[HSE06+D3] NBrCl [P-1]: softest optical mode frequency at q = 0 (negative if unstable) = -126.1 1/cm
[MACE-MPA-0 (machine-learned potential)] Tl3ClBr2 [P-3m1]: softest optical mode frequency at q = 0 (negative if unstable) = 21.51 1/cm
[GFN1-xTB (tight binding)] Ge7C [Cm]: softest optical mode frequency at q = 0 (negative if unstable) = -93.09 1/cm
[Stillinger-Weber (force field)] Hg4Se3Te [R3m], -2.4% biaxial strain in the (11-20) plane: softest optical mode frequency at q = 0 (negative if unstable) = 28.38 1/cm